compound, space group, method, result
Eu2H3Cl, "P-3m1, #164", DFT-PBEsol, E_form -1.14 eV atom⁻¹
BaPb2Ta2O8, "R3m, #160", HSEsol, calculated minimum direct energy gap 4.992 eV